DFT results

DFT-r2SCAN gives the (11-20) surface of NiTeSe [P3m1, no. 156] (film thickness 3.7 Å) an ionization potential of 4.76 eV.

EAM (force field) predicts that the (100) surface of Ni3Pd2 [C2/m, no. 12] (film thickness 11.0 Å) has a surface energy of 1.83 J/m².

r2SCAN+SOC predicts that NbCa3O4 [Pm-3m, no. 221] has a density of states within about 0.4 eV of the Fermi level of 0.399 states/eV per atom.

TPSS gives the (010) surface of TiSiN2O [Cc, no. 9] (film thickness 5.8 Å) an ionization potential of 5.21 eV.

DFT-r2SCAN predicts that a neutral H interstitial in Zr4HfC2N3 [Cm, no. 8] (pure-element reservoirs, 30-atom supercell) (remark: doubtful: it includes the strain energy of another functional's geometry) has a formation energy of 1.37 eV.

DFT-PBEsol predicts that Sn2Si7C [P1, no. 1] has a lattice constant a of 3.790 Å, a lattice constant b of 5.434 Å and a lattice constant c of 10.20 Å.

DFT-r2SCAN predicts that the (100) surface of Zn2BaP2 [I4/mmm, no. 139] (film thickness 5.9 Å) has a surface energy of 0.98 J/m².

B3LYP gives GaInPSb [R3m, no. 160] (at a (0001) biaxial strain of -0.75%, indices referred to the ordered structure's axes) a theoretical widest gap near the Fermi level of 1.043 eV and a theoretical gap between filled and empty levels of 1.043 eV.

DFT-PBE gives the (11-20) surface of VNbC [P3m1, no. 156] (film thickness 7.6 Å) a surface energy of 3.02 J/m².

DFT-PBE gives Mg2PdZn [P4/mmm] a theoretical band gap of 0.00 eV.

DFT-PBE predicts that In4SbAs3 [P-43m, no. 215] has a volume of 31.6 Å³ per atom.

PBE+D3(BJ) gives an I atom occupying a S lattice site in 2H-MoS2 (25% I substitution) a lattice constant a of 3.222 Å, a lattice constant c of 12.75 Å, a mean distance from the doped site to its 3 nearest neighbours of 2.839 Å and a change in volume per atom of 10.72 %.